Computed values

SrGa2Ge2 (space group P-3m1)
functional: HSE06
atomic volume: 23 Å^3/atom

CdSi (space group Pnma, No. 62), in the MgSi lattice
functional: r²SCAN
N(E) within ~0.4 eV of EF: 0.239 states/eV per atom

ordered MgIn1.5Ga0.5O4 (space group R-3m, No. 166), ε_biax = -1.2% in the (11-20) plane
functional: r²SCAN
ΔE vs. the undeformed cell: 3.013 meV/atom
half-trace of the in-plane stress tensor (compression negative): -3.312 GPa

ReRh2 (space group Immm, No. 71)
functional: r²SCAN
D_calc: 15.58 g/cc
⟨dNN⟩: 2.669 Å
unit cell dimension a: 2.693 Å
unit-cell edge length b: 3.823 Å
c: 8.116 Å
average Re-site bond length (12 nearest neighbors): 2.697 Å

Ca2LaSe3 (space group Immm, No. 71)
functional: HSE06
N(E) within ~0.2 eV of EF: 0.286 states/eV per atom
GH: 35.02 GPa
Hill Young's modulus EH: 87.42 GPa
Poisson's ratio νH in the Hill approximation: 0.248
polycrystalline longitudinal sound velocity: 4.713 km s⁻¹
S-wave velocity of the polycrystalline material: 2.728 km s⁻¹

RbHgBiBr6 (space group P312, No. 149)
functional: PBEsol
GH: 3.66 GPa
Hill Young's modulus EH: 9.86 GPa
elastic stiffness constant C11: 23.28 GPa
elastic stiffness constant C12: 13.76 GPa
elastic stiffness constant C13: 8.40 GPa
elastic stiffness constant C33: 8.65 GPa

Mg3BAsO3 (space group P6_3/mmc, No. 194)
functional: PBEsol
remark: doubtful
ε∞ (isotropic average): 8.768
n_avg (long-wavelength limit, mean over directions): 2.961

NaInP2Se3S3 (space group P1), on the lattice of NaAlP2Se3S3
functional: HSE06+D3
computed lowest direct bandgap: 2.966 eV

LuZnSn2 (space group P4/nmm, No. 129)
functional: PBEsol+U+SOC
N(E) within ~0.2 eV of EF: 0.409 states/eV per atom

Sn3NO4F3 (space group R3, No. 146)
functional: PET-OMAD-S (machine-learned potential)
atomic volume: 17 Å^3/atom

wurtzite CdS
functional: r²SCAN
average κL at room temperature: 14.50 W/(m K)
lattice thermal conductivity perpendicular to the c axis at room temperature: 14.08 W/(m K)
κL along the c axis at room temperature: 15.33 W/(m K)
average lattice thermal conductivity of the isotopically pure crystal at room temperature: 15.25 W/(m K)
observed: thermal conductivity = 20 W/(m K) (300 K, approximate), thermal conductivity = 14 W/(m K) (greenockite, in the basal plane), thermal conductivity = 20 W/(m K) (along c, 300 K)

In6NP4As (space group R3, No. 146), ε_biax = -2% in the (0001) plane
functional: LDA
atomic volume: 23 Å^3/atom

Ga4B2As3Sb3 (space group P3m1), +0.5% biaxial strain in the (0001) plane
functional: r²SCAN
atomic volume: 23 Å^3/atom

BaAl2S4 (space group I422, No. 97)
functional: r²SCAN
GH: 21.68 GPa
Hill Young's modulus EH: 54.26 GPa
elastic stiffness constant C11: 58.00 GPa
elastic stiffness constant C12: 19.44 GPa
elastic stiffness constant C13: 18.49 GPa

NaScS2O8 (space group P-3m1, No. 164)
functional: PBEsol
remark: doubtful
direction-averaged hole mass mh (harmonic mean): 3.740 m0

Ta2AuAl (space group I4/mmm, No. 139)
functional: SOGGA
remark: doubtful
ħω_p,c: 3.907 eV

HfZr2S2Se4 (space group P3m1), at 6 GPa
functional: MACE-MPA-0+D3(BJ) (machine-learned potential)
lowest q = 0 optical phonon frequency ν_opt (minus sign if imaginary): 32.89 cm-1

zincblende MgSe, ε_biax = +1.2% in the (111) plane
functional: r²SCAN
atomic volume: 27 Å^3/atom

CaAg5 (space group F-43m)
functional: LDA
N(E) within ~0.4 eV of EF: 0.408 states/eV per atom

ZrSn2S4Se2 (space group Cm, No. 8), +1.5% (010) biaxial strain, out-of-plane dimension fixed
functional: r2SCAN+D3(BJ)
remark: without LO-TO splitting
highest-frequency Γ mode without LO–TO splitting: 323 cm-1

ordered Ba0.5Ca0.5Te (space group R3m, No. 160), in the BaSrTe2 lattice
functional: PBEsol
lowest q = 0 optical phonon frequency ν_opt (minus sign if imaginary): 65.98 cm-1
ε∞ (isotropic average): 6.321
n_avg (long-wavelength limit, mean over directions): 2.514
birefringence Δn (ne − no): 0.147

FrScTe2 (space group P6_3/mmc, No. 194)
functional: r2SCAN+D3(BJ)
ΔHf: -1.4 eV atom⁻¹

MnPtNi4 (space group Cmmm, No. 65)
functional: HSE06
remark: without LO-TO splitting
highest-frequency Γ mode without LO–TO splitting: 253 cm-1

ordered AlClI0.5Br1.5 (space group P1, No. 1)
functional: HSE06+D3(BJ)
atomic volume: 26 Å^3/atom